DFT results

[r2SCAN+rVV10] Ba2H2Se in #164: E_f = -1.3 eV atom⁻¹
[DFT (r2SCAN)] CsH2AsO3S in #8: E_f = -1.3 eV atom⁻¹
[r2SCAN+rVV10] C6H14Cl2MnN2O4 in #4: E_f = -0.6 eV atom⁻¹
[DFT (r2SCAN)] Ca3Zn4Ga2 in C2/m: E_f = -0.4 eV atom⁻¹
[DFT (r2SCAN)] Sr4PdGa3 in Pmm2: E_f = -0.5 eV atom⁻¹
[DFT (r2SCAN)] Cr2Ir in #227: E_f = 0.0 eV atom⁻¹
[r2SCAN+rVV10] NaPtBr5 in #15: E_f = -0.7 eV atom⁻¹
[DFT (r2SCAN)] Rh2WGa in P4/mmm: E_f = -0.4 eV atom⁻¹
[r2SCAN+U] NaTl2PuI6 in R3: E_f = -1.2 eV atom⁻¹
[r2SCAN+rVV10] LiTl2GdCl6 in #2: E_f = -2.0 eV atom⁻¹
[DFT (r2SCAN)] RaCuTe2O7 in #40: E_f = -1.5 eV atom⁻¹
[DFT (r2SCAN)] NaAlSi3O8 in #7: E_f = -3.0 eV atom⁻¹ [measured: NaAlSi3O8 (analbite, P-1): formation enthalpy -937.2 kcal/mol (298 K)]
[DFT (r2SCAN)] TiTa2Ru in #139: E_f = -0.4 eV atom⁻¹
[r2SCAN+rVV10] Pr(HSeO3)(SeO3) in #29: E_f = -1.7 eV atom⁻¹ [measured: Pr(HSeO3)(SeO3) (phase not stated): formation enthalpy -1.7444 eV/atom (298 K, solution calorimetry)]
[DFT (r2SCAN)] Li3Y3ZrSe8 in #166: E_f = -1.9 eV atom⁻¹
[DFT (r2SCAN)] Ba2Pd6BAs in #166: E_f = -0.6 eV atom⁻¹
[DFT (r2SCAN)] ZrRhPdZn in #216: E_f = -0.7 eV atom⁻¹
[DFT (r2SCAN)] MgZr2Sn in #123: E_f = -0.3 eV atom⁻¹
[DFT (r2SCAN)] NaLaZr2O6 in #44: E_f = -3.5 eV atom⁻¹
[DFT (r2SCAN)] Sc6C2O in #58: E_f = -1.1 eV atom⁻¹
[r2SCAN+U] CdMoF6 in #148: E_f = -2.6 eV atom⁻¹
[r2SCAN+U+rVV10] MnV5I12 in C2/m: E_f = -0.8 eV atom⁻¹
[DFT (r2SCAN)] Mg2Ag2Bi in #127: E_f = -0.1 eV atom⁻¹
[DFT (r2SCAN)] NbV5Sb2 in #115: E_f = -0.3 eV atom⁻¹
[DFT (r2SCAN)] PdTi3Se6 in #148: E_f = -1.2 eV atom⁻¹
[DFT (r2SCAN)] Ba2AuIn in #11: E_f = -0.6 eV atom⁻¹
[r2SCAN+U] Dy5Mo2O12 in #5: E_f = -3.4 eV atom⁻¹
[r2SCAN+rVV10] BaAg4Br6 in #121: E_f = -1.0 eV atom⁻¹
[DFT (r2SCAN)] CaNb2S4 in #57: E_f = -1.7 eV atom⁻¹
[DFT (r2SCAN)] K3NaO(NO2)2 in #71: E_f = -1.0 eV atom⁻¹
[r2SCAN+rVV10] Ba2InBi4 in I4/mmm: E_f = -0.6 eV atom⁻¹
[DFT (r2SCAN)] Rh3Ga in #139: E_f = -0.4 eV atom⁻¹